Calculations on ordered Mg0.25Cd0.75S (space group P3m1, trigonal) with r2SCAN (remark: doubtful) yield a c-axis lattice thermal conductivity at 300 K of 7.622 W/(m·K). Calculations on Ag2Cu2TiS4 (space group I-42m) with PBEsol yield a stiffness matrix element C13 of 57.97 GPa, a stiffness matrix element C33 of 106.6 GPa, a stiffness matrix element C44 of 21.64 GPa, a Poisson's ratio (Hill) of 0.337, a vL (polycrystal) of 4.658 km s⁻¹ and a transverse wave speed cT in a polycrystalline solid of 2.311 km s⁻¹. Calculations on HfZr2Co3Zn3In3 (space group Imm2, orthorhombic) (+1.5% biaxial strain in the (001) plane) with r2SCAN yield an E(ε) − E(0) of 2.498 meV atom⁻¹ and a direction-averaged in-plane stress σip (positive for tension) of 1.700 GPa. Calculations on ordered Mg0.4Cd0.2Hg0.2Zn0.2Se (space group Cm, monoclinic) with PBEsol yield a frequency of the lowest Γ-point optical mode (negative values denote imaginary frequencies) of 27.39 cm⁻¹.